Computed values

crystal	space group	case	theory	remark	isotropic hyperfine coupling constant of ¹⁷⁷Hf [MHz]	b(¹⁷⁷Hf) in A∥ = a + 2b [MHz]
monoclinic hafnium dioxide	-	Cr substituting for Hf (Cr$_\text{Hf}$), charge 0, spin 1, about C1 symmetry, nucleus: Hf with 7 O at 2.05 to 2.26 Å, 3.28 Å from the atom with the most spin	DD-PBE0 on HSE06 geometries	hardly checked against measurements for such a metal; the isotropic part lacks core polarization	6.70	0.39
HfZrO4	Pc	Al on Hf's site next to a vacancy of O, polar orthorhombic phase, Hf and Zr in alternate (001) planes, charge +2, spin 1/2, on the O site with 2 Hf and 2 Zr at a mean 2.19 Å, about C1 symmetry, nucleus: Hf with 7 O at 2.05 to 2.29 Å, 3.75 Å from the atom with the most spin	HSE06 hybrid DFT	the isotropic part lacks core polarization	-5.87	0.26